Calculated properties

- RuCuAl₄(100) slab in I422, 11.9 Å thick film: GGA-PBEsol mean density of states in a window of roughly ±0.2 eV centred on EF 0.518 states/eV per atom
- B1 InAs(001) slab, 8.5 Å thick film: PBE+D3(BJ) mean density of states in a window of roughly ±0.2 eV centred on EF 0.593 states/eV per atom
- Zr₂AlN MAX phase(10-10) slab, 5.6 Å thick film: GGA-PBEsol mean density of states in a window of roughly ±0.2 eV centred on EF 0.738 states/eV per atom
- SiSn(11-20) slab in P6₃/mmc, 3.8 Å thick film: GGA-PBE mean density of states in a window of roughly ±0.2 eV centred on EF 0.621 states/eV per atom
- Co4SiGe in P21/m, (010) surface, 7.4 Å film: GGA-PBEsol mean density of states in a window of roughly ±0.2 eV centred on EF 1.050 states/eV per atom, spin polarization around the Fermi energy -49.64 %, max. atomic spin moment ms 1.280 Bohr magnetons
- WMoSi₄ in C2/m: GGA-PBE mean density of states in a window of roughly ±0.2 eV centred on EF 0.087 states/eV per atom
- HfTiSi₂(100) slab in Pmn2₁, 3.7 Å thick film: GGA-PBE mean density of states in a window of roughly ±0.2 eV centred on EF 0.695 states/eV per atom
- rocksalt InP(001) slab in Fm-3m, 8.3 Å thick film: GGA-PBE mean density of states in a window of roughly ±0.2 eV centred on EF 0.594 states/eV per atom
- CaF2-type NiSi₂(111) slab, 9.3 Å thick film: RPBE mean density of states in a window of roughly ±0.2 eV centred on EF 0.334 states/eV per atom
- MnFeGe₄, (100)-oriented slab, film thickness ~9 Å: GGA-PBE mean density of states in a window of roughly ±0.2 eV centred on EF 0.717 states/eV per atom, spin polarization around the Fermi energy -22.46 %, max. atomic spin moment ms 2.639 Bohr magnetons
- TiAl3-type TaGa₃(100) slab, 3.8 Å thick film: GGA-PBE mean density of states in a window of roughly ±0.2 eV centred on EF 0.775 states/eV per atom
- PTaC₂ in P3m1, two-dimensional (2D) nanosheet, 1L nanosheet: PBE+D3(BJ) mean density of states in a window of roughly ±0.2 eV centred on EF 0.265 states/eV per atom
- Ti₇C₂N₅(001) slab in C2/m, 13.2 Å thick film: GGA-PBE mean density of states in a window of roughly ±0.2 eV centred on EF 0.340 states/eV per atom
- NiFe(10-11) slab in R-3m, 6.4 Å thick film: r²SCAN mean density of states in a window of roughly ±0.2 eV centred on EF 0.835 states/eV per atom, spin polarization around the Fermi energy -66.86 %, max. atomic spin moment ms 2.935 Bohr magnetons
- CaLaCd₂ in Fm-3m: GGA-PBE mean density of states in a window of roughly ±0.2 eV centred on EF 0.714 states/eV per atom, average vF 4.543 10⁵ m/s
- Si2CGe in R3m: r²SCAN mean density of states in a window of roughly ±0.2 eV centred on EF 0.209 states/eV per atom, average vF 8.604 10⁵ m/s
- TiAl(010) slab in C2/m, 4.4 Å thick film: GGA-PBE mean density of states in a window of roughly ±0.2 eV centred on EF 0.908 states/eV per atom
- Co₂Al₅(001) slab in C2/m, 11.9 Å thick film: DFT-LDA mean density of states in a window of roughly ±0.2 eV centred on EF 0.487 states/eV per atom
- rhombohedral Bi: GGA-PBEsol (remark: doubtful) mean density of states in a window of roughly ±0.2 eV centred on EF 0.081 states/eV per atom
- PtNiSi₂(110) slab in P4mm, 6.9 Å thick film: GGA-PBEsol mean density of states in a window of roughly ±0.2 eV centred on EF 0.256 states/eV per atom
- Zn₂Al₃ in C2/m: GGA-PBEsol mean density of states in a window of roughly ±0.2 eV centred on EF 0.355 states/eV per atom
- B2 AlPt in Pm-3m: GGA-PBE mean density of states in a window of roughly ±0.2 eV centred on EF 0.330 states/eV per atom
- hcp Zr: optB88-vdW mean density of states in a window of roughly ±0.2 eV centred on EF 1.024 states/eV per atom
- TiSi(010) slab in Cmmm, 4.1 Å thick film: GGA-PBEsol mean density of states in a window of roughly ±0.2 eV centred on EF 0.565 states/eV per atom